Simulation summary

EAM (force field) gives Fe2Co4Ni3Pd (P1) a shear modulus (VRH average) of 55.83 GPa, an E_Hill of 150.0 GPa, a largest normal-mode wavenumber at the simulation cell's Brillouin-zone center of 295.9 cm⁻¹, an energy relative to the composition-weighted average of FeCo2Ni2 and FeCo2Pd2 in their C2/m forms of 13.64 meV per atom, a polycrystalline Poisson's ratio ν (Hill average) of 0.344 and a polycrystalline longitudinal sound velocity of 5.093 km s⁻¹.
HSE03 predicts that a two-dimensional (2D) nanosheet of SbAt3 (R-3, no. 148) (2 layers) has an ionization potential (IP) of 6.02 eV.
r2SCAN predicts that the (110) surface of CuYP (I41md, no. 109) (6.9 Å film) has an average DOS within approximately ±0.2 eV of the Fermi level of 0.424 states/eV per atom.
HSE06 gives the (10-10) surface of PdZr6Se2 (P-62m, no. 189) (6.4 Å film) (remark: doubtful: it includes the strain energy of another functional's geometry) an E_surf of 1.40 J/m^2.